Simulation summary

| compound | case | functional | remark | result |
|---|---|---|---|---|
| (101)-oriented alpha-cristobalite SiO2 with 4.9 Q3 Si-OH surface sites per nm² | band of the Si-O stretch of OH bonded to Hf and Si (one mode per cell) at the reacting site after the step O-HfBr3* + H → O-HfBr2* + HBr (earlier: HfBr4 binds at O-H and loses Br as HBr), lateral cell size 1.6 nm² | rev-vdW-DF2 | the product may have lower forms | average length of the bonds undergoing the stretching vibration 1.695 Å |
| amorphous InGaZnO4 with 6.9 OH per nm² | band of the Mo-O stretch of O bonded to Ga and Mo (the lower in wavenumber of 2 such; one mode per cell) at the reacting site after the step O-MoO2Cl* + H2O → O-MoO2(OH)* + HCl (earlier: MoO2Cl2 binds at O-H and loses Cl as HCl), 1.2 nm² cell | PBEsol | one small patch, and a learned potential made the glass; the product may have lower forms | average length of the bonds undergoing the stretching vibration 1.829 Å |
| hydrogen-terminated Si(110) surface | band of the Ge-H stretch of GeH bonded to three Si (2 modes per cell) at the reacting site before the step H* + H* → H2(g) (at two top atoms that face each other across a trough (Ge-H and Ge-H)), lateral cell size 1.3 nm² | r2SCAN+rVV10 | - | average length of the bonds undergoing the stretching vibration 1.541 Å; axial component of the bond's Cartesian interatomic force constant 14.8 eV/Å² |
| β-Si3N4(0001) with surface densities of 6.0 nm⁻² for NH2 and 6.0 nm⁻² for NH | band of the antisymmetric C-H stretch of CH2 bonded to two C (one mode per cell) at the reacting site after the step N-H* + Ru(EtCp)(dmpd) → N-Ru(EtCp)* + Hdmpd (dmpd = 2,4-dimethylpentadienyl), lateral cell size 1.5 nm² | rev-vdW-DF2 | the product may have lower forms | average length of the bonds undergoing the stretching vibration 1.106 Å |